- otherwise unpassivated AlSb(110) surface, reaction Cl* + H* → HCl(g) (recombinative desorption) at two bonded surface atoms (Al-Cl and Sb-H), 1.61 nm² cell: r2SCAN+rVV10 Cl-H distance at the transition state (a bond that the reaction forms) 1.53 Å, Sb-H distance at the transition state (a bond that the reaction breaks) 2.09 Å, Al-Cl distance at the transition state (a bond that the reaction breaks) 2.37 Å, lower bound on the transition state's imaginary frequency 499 cm-1
- otherwise clean Si0.5Ge0.5(001)-2x1, reaction Cl* + H* → HCl(g) (recombinative desorption) at the two atoms of one dimer (Si-Cl and Si-H), 2.46 nm² cell: r2SCAN+rVV10 (remark: one random arrangement of the alloy; the saddle may be that of another motion) Cl-H distance at the transition state (a bond that the reaction forms) 1.28 Å, Si-H distance at the transition state (a bond that the reaction breaks) 4.39 Å, Si-Cl distance at the transition state (a bond that the reaction breaks) 3.47 Å, lower bound on the transition state's imaginary frequency 23 cm-1